Substitutional calcium on the aluminum site next to substitutional calcium on the aluminum site in sapphire (Al2O3) (charge -1, spin 1/2, about C1 symmetry, nucleus: Ca with 6 O at 2.08 to 2.34 Å, part of the defect, 2.12 Å from the atom with the most spin) was studied in HSE06 hybrid DFT (remark: the isotropic part lacks core polarization), where its smallest-magnitude principal value of the ⁴³Ca hyperfine tensor equals -8.83 MHz, its ⁴³Ca hyperfine tensor eigenvalue of intermediate absolute value equals -8.86 MHz and its Ca-43 hyperfine principal value with the largest modulus equals -21.3 MHz.

Within HSE06 hybrid DFT, substitutional calcium on the hafnium site next to an oxygen vacancy in monoclinic HfO2 [No. 14] (charge -1, spin 1/2, on the O site with 3 Hf at a mean 2.08 Å, about C1 symmetry, nucleus: Ca with 6 O at 2.18 to 2.35 Å, part of the defect, 4.01 Å from the atom with the most spin) (remark: the isotropic part lacks core polarization) is found to have a smallest-magnitude principal value of the ⁴³Ca hyperfine tensor of -17.0 MHz, a ⁴³Ca hyperfine tensor eigenvalue of intermediate absolute value of -17.3 MHz and a Ca-43 hyperfine principal value with the largest modulus of -23.8 MHz.